DFT-r2SCAN predicts that SrMg2Al2 [I4/mmm] has a lightness in the CIE L*a*b* color space of 80, a CIELAB a* of 8, a b* coordinate in CIELAB colour space of 4 and a CIE 1976 a,b chroma of 8.

r2SCAN+rVV10 predicts that AuCuTe2 [I-42d] has a lightness in the CIE L*a*b* color space of 85, a CIELAB a* of -5, a b* coordinate in CIELAB colour space of 76 and a CIE 1976 a,b chroma of 76.

DFT-r2SCAN predicts that Mg4In7Al [P-3m1] has a lightness in the CIE L*a*b* color space of 94, a CIELAB a* of 0.00, a b* coordinate in CIELAB colour space of -1 and a CIE 1976 a,b chroma of 1.

DFT-r2SCAN gives Sn2Zn3Sr [C2/m] a lightness in the CIE L*a*b* color space of 82, a CIELAB a* of 0.00, a b* coordinate in CIELAB colour space of 0.00 and a CIE 1976 a,b chroma of 0.00.

DFT-r2SCAN predicts that PdSc2Ge3 [Cm] has a lightness in the CIE L*a*b* color space of 79, a CIELAB a* of -2, a b* coordinate in CIELAB colour space of 3 and a CIE 1976 a,b chroma of 3.

DFT-r2SCAN gives B8 AlAs a lightness in the CIE L*a*b* color space of 79, a CIELAB a* of -2, a b* coordinate in CIELAB colour space of 7 and a CIE 1976 a,b chroma of 8.

DFT-r2SCAN predicts that ZrCo4Zn [F-43m] has a lightness in the CIE L*a*b* color space of 80, a CIELAB a* of 1, a b* coordinate in CIELAB colour space of 3 and a CIE 1976 a,b chroma of 3.

DFT-r2SCAN gives Ag2CaGe2 [P4/nmm] a lightness in the CIE L*a*b* color space of 77, a CIELAB a* of 12, a b* coordinate in CIELAB colour space of 16 and a CIE 1976 a,b chroma of 20.

DFT-r2SCAN predicts that CuZrY [Cmcm] has a lightness in the CIE L*a*b* color space of 80, a CIELAB a* of 1, a b* coordinate in CIELAB colour space of 2 and a CIE 1976 a,b chroma of 2.

r2SCAN+rVV10 gives BaRh [R-3m] a lightness in the CIE L*a*b* color space of 71, a CIELAB a* of 0.00, a b* coordinate in CIELAB colour space of -5 and a CIE 1976 a,b chroma of 5.

DFT-r2SCAN predicts that In3Ni3Mg2 [P63/mcm] has a lightness in the CIE L*a*b* color space of 80, a CIELAB a* of 7, a b* coordinate in CIELAB colour space of -2 and a CIE 1976 a,b chroma of 7.

DFT-r2SCAN gives AgMg2Y3 [P4/mmm] a lightness in the CIE L*a*b* color space of 77, a CIELAB a* of -1, a b* coordinate in CIELAB colour space of 4 and a CIE 1976 a,b chroma of 4.

DFT-r2SCAN gives Ba2NiAu6Ge [R-3m] a lightness in the CIE L*a*b* color space of 73, a CIELAB a* of 7, a b* coordinate in CIELAB colour space of -3 and a CIE 1976 a,b chroma of 7.

DFT-r2SCAN predicts that PdCu3Al2 [Fddd] has a lightness in the CIE L*a*b* color space of 78, a CIELAB a* of 12, a b* coordinate in CIELAB colour space of 3 and a CIE 1976 a,b chroma of 12.

DFT-r2SCAN gives Al3Au2CuZr3 [P-62m] a lightness in the CIE L*a*b* color space of 79, a CIELAB a* of 4, a b* coordinate in CIELAB colour space of -1 and a CIE 1976 a,b chroma of 4.

DFT-r2SCAN predicts that Au2Ca3Si4 [C2/m] has a lightness in the CIE L*a*b* color space of 71, a CIELAB a* of -1, a b* coordinate in CIELAB colour space of 2 and a CIE 1976 a,b chroma of 2.